Computed values

ordered W0.75Mo0.25Ta2 (Immm, no. 71) was studied in r2SCAN, where its average distance from Ta to its 8 nearest neighbors equals 2.818 angstrom.

Within PBEsol, ordered GaP0.6As0.4 (Imm2, no. 44) is found to have an enthalpy of formation of -0.4 eV atom⁻¹.

Cs2SF4Cl2 (I4/m, no. 87) was studied in PBEsol+D3(BJ), where its average electronic part of the relative permittivity equals 2.525, its polarization-averaged long-wavelength refractive index equals 1.589 and its optical birefringence (extraordinary minus ordinary) equals 0.192.

SrCuBiF (P4/nmm, no. 129) was studied in r2SCAN, where its density of states N(E) averaged over approximately E_F ± 0.2 eV equals 0.188 states/eV per atom.